DFT results

OFR2 predicts that TiWC (Cm) has an electronic DOS in a window of about ±0.2 eV centered on the Fermi energy of 0.398 states/eV per atom. GGA-PBEsol gives Cr2Tl (I4/mmm) an electronic DOS in a window of about ±0.2 eV centered on the Fermi energy of 0.936 states/eV per atom and a ⟨vF⟩ of 2.941 10⁵ m/s. HSEsol predicts that CuTeF6 (Fm-3m) has an electronic DOS in a window of about ±0.2 eV centered on the Fermi energy of 0.137 states/eV per atom. HSE12s gives Pd2AuIn (P4/mmm) an electronic DOS in a window of about ±0.2 eV centered on the Fermi energy of 0.172 states/eV per atom and a ⟨vF⟩ of 7.130 10⁵ m/s. HSE06 predicts that La2Ag2SiZn (P3m1) has an electronic DOS in a window of about ±0.2 eV centered on the Fermi energy of 0.703 states/eV per atom. MS-PBEl predicts that BaFeRhP2 (I-4m2) has an electronic DOS in a window of about ±0.2 eV centered on the Fermi energy of 0.358 states/eV per atom. optB88-vdW gives BaPdIn2 (Cmcm) an electronic DOS in a window of about ±0.2 eV centered on the Fermi energy of 0.667 states/eV per atom. HSE06 predicts that Ti4SiC2Sb (P-6m2) has an electronic DOS in a window of about ±0.2 eV centered on the Fermi energy of 0.414 states/eV per atom. GGA-PBEsol predicts that Nb5Mo3 (Cmmm) has an electronic DOS in a window of about ±0.2 eV centered on the Fermi energy of 0.786 states/eV per atom, a Voigt–Reuss–Hill shear modulus of 68.82 GPa, a Young's modulus (Voigt–Reuss–Hill average) of 186.8 GPa, a polycrystalline Poisson's ratio ν (Hill average) of 0.357, a longitudinal wave velocity of the polycrystalline aggregate of 5.730 km s⁻¹ and an isotropic aggregate VS of 2.701 km s⁻¹. optB88-vdW gives V6C3N (R3) an electronic DOS in a window of about ±0.2 eV centered on the Fermi energy of 0.672 states/eV per atom. r²SCAN+SOC gives In2C3 (C2/m) an electronic DOS in a window of about ±0.2 eV centered on the Fermi energy of 0.088 states/eV per atom. GGA-PBEsol predicts that CdZrIrNi (F-43m) has an electronic DOS in a window of about ±0.2 eV centered on the Fermi energy of 0.628 states/eV per atom, a ⟨vF⟩ of 4.425 10⁵ m/s, a stiffness matrix element C11 of 172.5 GPa, a stiffness matrix element C12 of 181.5 GPa and a stiffness matrix element C44 of 78.13 GPa. LDA predicts that Pd3In (Pm-3m) (-1.6% uniaxial strain along [110]) has an electronic DOS in a window of about ±0.2 eV centered on the Fermi energy of 0.843 states/eV per atom and a ⟨vF⟩ of 3.450 10⁵ m/s. LDA gives Ba2ScHfO6 (Fm-3m) an electronic DOS in a window of about ±0.2 eV centered on the Fermi energy of 0.719 states/eV per atom. mBEEF gives Cu4Sn (I4/m) (+0.8% biaxial strain in the (001) plane) an electronic DOS in a window of about ±0.2 eV centered on the Fermi energy of 0.242 states/eV per atom, an E_strain of -0.031 meV atom⁻¹ and a direction-averaged in-plane stress σip (positive for tension) of 0.324 GPa. HSE03 predicts that Y3Au2Zn (P4/mmm) has an electronic DOS in a window of about ±0.2 eV centered on the Fermi energy of 0.479 states/eV per atom.